- tetragonal Pa4RaO10 (space group #139): HSE06 sizes of the largest moments within atomic spheres (Pa) 0.64 μB
- tetragonal MoRb2Br2F4 (space group #139): HSE06 sizes of the largest moments within atomic spheres (Mo) 1.06 μB